Simulation summary

With MS0, we obtain for Al$_4$CdAsP$_3$S (Pm) (remark: doubtful: it includes the strain energy of another functional's geometry) an energy of mixing ΔE$_{mix}$ (reference states: CdAl$_4$P$_4$S and CdAl$_4$As$_4$S, both in space group R3m) of 2.290 meV per atom.